Formula  Space group  Case  Method  Remark  Result
Cd4S2SeTe  P3m1  -  BLYP  doubtful: it includes the strain energy of another functional's geometry  formation enthalpy -0.58 eV per atom
Cs3Cl2Br  P-3m1  -  optB88-vdW  -  formation enthalpy -2.23 eV per atom
GaAlAs2  P3m1  -  revPBE  -  calculated minimum direct band gap 0.662 eV
K2Zn3N2Te  P6/mmm  at 0.5 GPa  DFT-LDA  -  unit-cell parameter a 6.141 Å; crystallographic density Dx 3.821 g cm⁻³; average nearest-neighbor distance 2.266 Å; minimum distance from Te to its nearest neighbors 3.546 Å; maximum distance from Te to its first-shell neighbors 3.546 Å; relative volume change -1.451 %